Simulation summary

Crystal	System	Functional	Remark	C_Q(⁶⁷Zn) [MHz]
amorphous InGaZnO4	Zn atom (bonded to 4 O and 1 H; to 4 O without the defect; 1.84 Å from the defect) at an O vacancy holding one H (charge -1; as H on metal; the missing O was bonded to 1 Ga and 3 Zn; nearest metals Zn at 1.8 Å, Zn at 1.9 Å, Zn at 2.0 Å, Ga at 3.0 Å and In at 3.3 Å)	HSE06 on r2SCAN geometries	such values missed their lab check; a learned potential made the glass; it may ionize in a larger cell; metals trap two of the electrons, and in HSE06 such forms are almost never as stable as charge +1	21.8